Calculations on La4As2PS in P2/m with r2SCAN+rVV10 yield a unscreened plasma energy of free electrons of 3.36 eV, a lowest plasmon of 1.06 eV, a width of clear window above plasmon of 0.37 eV, a sunlight absorbed by an opaque piece of 67 %, a daylight through a 10 nm film of 50 % and a width of hyperbolic range of 0.00 eV.
Calculations on Sr2AuGe2 in C2/m with r2SCAN yield a unscreened plasma energy of free electrons of 2.58 eV, a least unscreened plasma energy over polarisations of 1.61 eV, a lowest plasmon of 12.35 eV, a sunlight absorbed by an opaque piece of 57 %, a daylight through a 10 nm film of 32 % and a width of hyperbolic range of 0.00 eV.